First-principles data

| crystal | space group | method | result |
|---|---|---|---|
| Cr₂Ba₂OSe₂F₂ | I4/mmm | r2SCAN meta-GGA | threshold photon energy ħω_ib for interband absorption 1.85 eV; solar absorptivity of the opaque material 80 %; daylight transmittance of a 10 nm film 73 %; hyperbolic bandwidth 0.00 eV; interband ε2 averaged over 800–2500 nm 0.07 |
| SrTiF6 | Fm-3m | r2SCAN + SOC | CB spin-splitting coefficient α 0.00 eV Å |
| Mo₂NbTi₂ | R-3m | r2SCAN meta-GGA | number of 3d electrons per titanium atom in filled states 2.8; occupied Ti 3d band centre relative to EF -1.47 eV; number of 4d electrons per niobium atom in filled states 4.3; occupied Nb 4d band centre relative to EF -1.95 eV; number of 4d electrons per molybdenum atom in filled states 5.4; occupied Mo 4d band centre relative to EF -1.90 eV |
| ThTl₂Br₄Cl₂ | C2/m | r2SCAN+rVV10 | electron effective mass mn* (density of states) 0.52 m0; 300 K effective density of conduction-band states NC 9.5e+18 cm⁻³; gap to the next-higher conduction band 0.48 eV; hole effective mass 1.5 m0; DOS effective mass m*_DOS (holes) 3.3 m0; valence band effective density of states Nv at room temperature 1.5e+20 cm⁻³ |
| C₁₆H₁₂F₆N₂O₂Pd | P-1 | r2SCAN+rVV10 | number of 2p electrons per carbon atom in filled states 2.5; occupied C 2p band center relative to the valence band maximum -5.59 eV; number of 2p electrons per oxygen atom in filled states 4.6; occupied O 2p band center relative to the valence band maximum -4.57 eV; number of 2p electrons per fluorine atom in filled states 5.1; occupied F 2p band center relative to the valence band maximum -6.52 eV |
| ScCuBa₂O₄ | P4/mmm | r2SCAN meta-GGA | average partial charge on barium by Bader partitioning 1.52 e; average partial charge on copper by Bader partitioning 0.39 e; average partial charge on scandium by Bader partitioning 2.07 e; average partial charge on oxygen by Bader partitioning -1.37 e |
| TbWB4 | Pbam | r2SCAN meta-GGA | cell volume per atom 10.6 Å³/atom |
| PdAgCsBr₆ | P312 | HSE06 hybrid DFT | computed min. direct gap 1.39 eV; computed Eg^SOC 1.34 eV |